First-principles data

compound, case, functional, remark, E_ads of the molecule (negative = bound) [eV]
"hydroxylated monoclinic HfO2(-111), with 2.3 terminal OH and 2.3 bridging OH per nm²", "tricarbonyl(trimethylenemethane)ruthenium adsorbed on a full inhibitor layer of (dimethylamino)trimethylsilane (bound by SiMe3(NMe2) + H* → SiC3H9* + C2H7N; 3.1 per nm²), 1.31 nm² cell", optB88-vdW//r²SCAN+rVV10, not checked against measurements, -0.55